transition-state theory on r2SCAN+rVV10 run on vitreous LaAlO3, reaction Al-O + NH3 → Al-NH2 + H-O of one molecule with one Al-O bond, for one 1.78 Å Al–O bond chosen for a low-energy transition state, attacked Al bonded to 4 O, leaving O bonded to 2 Al and 2 La at 99°, 109° and 136° to that bond (remark: not checked against measurements; a learned potential made the glass; other bonds change too; the search is unsure in glasses with a metal; includes a lasting rearrangement of the glass; no tunnelling or back reaction) finished: base-10 logarithm of the per-bond reaction rate in s⁻¹ under equilibrium with the gas phase (p = 1 bar, T = 400 °C) = 1.2, base-10 logarithm of the per-bond reaction rate in s⁻¹ under equilibrium with the gas phase (p = 1 bar, T = 900 °C) = 2.8
transition-state theory on r2SCAN+rVV10 run on vitreous Ga2O3, reaction Ga-O + NH3 → Ga-NH2 + H-O of one molecule with one Ga-O bond, attack at Ga 4-fold coordinated by O, leaving O 2-fold coordinated by Ga with a 103° bond angle, one 1.79 Å bond chosen for low TS and product energies (remark: not checked against measurements; a learned potential made the glass; other bonds change too; may be several orders of magnitude too high; the search is unsure in glasses with a metal; rough, as the saddle's unstable mode wasn't resolved; the attacked bond doesn't fully break; includes a lasting rearrangement of the glass; no tunnelling or back reaction) finished: base-10 logarithm of the per-bond reaction rate in s⁻¹ under equilibrium with the gas phase (p = 1 bar, T = 25 °C) = -0.4
transition-state theory on r2SCAN+rVV10 run on vitreous Zr2Al2O7, reaction Zr-O + H2 → Zr-H + H-O of one molecule with one Zr-O bond, single site chosen for a low-energy product: bond length 2 Å, Zr under attack bound to 6 O, departing O bound to 3 Zr with angles of 103° and 126° to that bond (remark: not checked against measurements; a learned potential made the glass; other bonds change too; the search is unsure in glasses with a metal; the attacked bond doesn't fully break; no tunnelling or back reaction) finished: base-10 logarithm of the per-bond reaction rate in s⁻¹ under equilibrium with the gas phase (p = 1 bar, T = 400 °C) = -3.0, base-10 logarithm of the per-bond reaction rate in s⁻¹ under equilibrium with the gas phase (p = 1 bar, T = 900 °C) = 1.0